DFT results

With GGA-PBEsol, we obtain for ordered Hf0.5Zr0.5O2 in Pban a unit-cell edge length a of 5.050 Å, a unit-cell parameter b of 5.153 Å, a cell length c of 5.047 Å, a D_calc of 8.438 g/cm³, an average nearest-neighbour interatomic distance of 2.056 Å and an average distance between Zr and its 8 nearest neighbours of 2.213 Å.